Simulation summary

## Cd3SSeTe [Imm2]
DFT-PBEsol results
hole mass (harmonic mean over directions): 0.148 m_e
shear modulus (Hill average): 15.21 GPa
Young's modulus (Hill average): 41.46 GPa
Poisson's ratio (Hill average): 0.363
longitudinal speed of sound in a polycrystal: 3.578 km/s

## Fe8CoNi3 [C2/m]
DFT-r2SCAN results
density of states within about 0.4 eV of the Fermi level: 0.846 states/eV per atom
spin polarisation near the Fermi level: -68.87 %
highest zone-centre vibration of the computed cell: 307.0 cm⁻¹
largest spin moment on one atom: 2.972 μB